RbOsF6 (#148); r2SCAN meta-GGA; theoretical VBM–CBM gap: 2.1 eV
ordered Ba0.5Sr0.25Ca0.25 (#99); DFT-LDA; theoretical VBM–CBM gap: 0.0 eV